dissociation of adsorbed cyclo[C(CH(CH2)(CH3))CHCHC(CH3)CHCH] into cyclo[C(C(CH2)(CH3))CHCHC(CH3)CHCH]* and H* on Ru(10-15) | rev-vdW-DF2 (remark: not checked against measurements) | ΔE_r (each adsorbed species calculated separately): -0.66 eV
bare (110) face of molybdenum, reaction MoOF4 → MoOF3* + F* at a full inhibitor layer of butanethiol (bound by BuSH → C4H9S* + ½ H2; 5.9 per nm²), supercell area of 1.54 nm² | rev-vdW-DF2//r2SCAN+rVV10 (remark: not checked against measurements; the inhibitors move aside, over an unknown barrier) | energy change of reaction from isolated reactants to adsorbed products: -1.07 eV